Simulation summary

L12 Ni3Fe (Pm-3m), (111) surface, 6.0 Å film by GGA-PBEsol => work function φ 5.18 eV
Ag1 Al2 Ni1 (R$\bar{3}$m, #166), (11$\bar{2}$0) facet, 4.2-Å-thick slab by WC => work function φ 4.19 eV
CaSi2, (11-20) film, about 8 Å thick, with Sr for the outermost Ca by GGA-PBEsol => work function φ 3.36 eV
B4 Co1 Mn1 (Pmm2, #25), (110) facet, 4.7-Å-thick slab by DFT-LDA (remark: doubtful) => work function φ 5.34 eV
WTe2, Sb substituting for Te in a sheet, under +1% of biaxial strain in its plane, 4.17% Sb by DFT-LDA (remark: doubtful) => work function φ 4.84 eV
Co2 Ir1 (C2/c, #15), (001) facet, 10.4-Å-thick slab by GGA-PBEsol => work function φ 5.28 eV
Cd1 Sr1, thin film exposing the (110) face, thickness t ≈ 11 Å by GGA-PBEsol => work function φ 2.86 eV
B2 Fe1 Ni1 (Amm2, #38), (010) facet, 7.3-Å-thick slab by GGA-PBE => work function φ 4.69 eV
As2 Ca1 Ni2 (I4/mmm, #139), (100) facet, 6.2-Å-thick slab by GGA-PBE => work function φ 4.02 eV
bismuth telluride (Bi$_2$Te$_3$), Br$_\text{Te}$ center (3-fold site) in a sheet, with 16.7% bromine by revTPSS (remark: doubtful) => work function φ 4.16 eV
GST124 (GeSb$_2$Te$_4$) (R$\bar{3}$m, #166), (10$\bar{1}$1) facet, 3.7-Å-thick slab by GGA-PBEsol => work function φ 4.89 eV
Ni1 Ru2 (P$\bar{3}$m1, #164), (11$\bar{2}$0) facet, 5.3-Å-thick slab by GGA-PBEsol => work function φ 4.62 eV
NbP (P-6m2), (11-20) surface, 11.5 Å film by GGA-PBE => work function φ 4.01 eV
PtCu2Al2, (001) film, about 13 Å thick ({110} on the underlying tetragonal axes), with Co for the outermost Cu by AM05 => work function φ 3.93 eV
gallium(II) sulfide (GaS), Va$_\text{Ga}^{×}$ center in a sheet, periodic cell with 36 atoms by vdW-DF2 (remark: doubtful) => work function φ 6.48 eV
La2Ni2I (P-6m2), (11-20) surface, 4.1 Å film by DFT-LDA => work function φ 3.26 eV
HfTe5 (Cmcm), sheet, 1 layer by r2SCAN+D3(BJ) => work function φ 4.36 eV
Pt1 Zn1 Zr4 (C2/m, #12), (100) facet, 5.4-Å-thick slab by GGA-PBEsol => work function φ 3.74 eV
Ga2 Nb1 Ti1 (Pmmm, #47), (110) facet, 9.1-Å-thick slab by DFT-LDA => work function φ 4.94 eV
Ba1 Ga1 Pt1 Zn1 (R3m, #160), (11$\bar{2}$0) facet, 8.8-Å-thick slab by GGA-PBEsol => work function φ 3.13 eV
Pt2 Si2 Th1 (P4/nmm, #129), (100) facet, 8.5-Å-thick slab by DFT-LDA => work function φ 4.29 eV
La3 Y1 (P6$_3$/mmc, #194), (0001) facet, 9.0-Å-thick slab by optB86b-vdW => work function φ 3.37 eV
3R-MoSSe (R3m), sheet, 5 layers by optB86b-vdW (remark: doubtful) => work function φ 6.07 eV
Br1 P1 V1 (P3m1, #156), nanosheet, number of layers: 1 by optB88-vdW (remark: doubtful) => work function φ 5.11 eV
gamma-TiCu, (100) facet, 9.4-Å-thick slab by r²SCAN => work function φ 3.60 eV
Mo1 N1 Ti1 (Imma, #74), (100) facet, 4.1-Å-thick slab by optB88-vdW => work function φ 3.63 eV
Cu1 Ge1 Hf1 (I4/mmm, #139), (001) facet, 13.3-Å-thick slab by revPBE => work function φ 2.99 eV
C3 N1 Ti4 (R$\bar{3}$m, #166), (11$\bar{2}$0) facet, 7.6-Å-thick slab by GGA-PBE => work function φ 3.87 eV
FeB-type YNi, (001) facet, 13.5-Å-thick slab by r²SCAN => work function φ 3.11 eV
β-MoB2 (R-3m), (11-20) surface, 6.0 Å film by GGA-PBEsol => work function φ 4.79 eV
Mo4 W3 (C2/m, #12), (110) facet, 8.6-Å-thick slab by r²SCAN => work function φ 4.39 eV
Mo1 Re1 S4 (Pm, #6), nanosheet, number of layers: 1 by GGA-PBE => work function φ 4.34 eV